First-principles data

[r2SCAN+rVV10] methylated amorphous SiO2 (a model of SiOCH), with 2.8 Si-CH3 and 1.4 OH per nm², trimethylaluminium adsorbed, 1.45 nm² cell (remark: not checked against measurements; one patch of a glass that a learned potential made; the slab may have a lower form): molecular adsorption energy (negative if bound) = -1.02 eV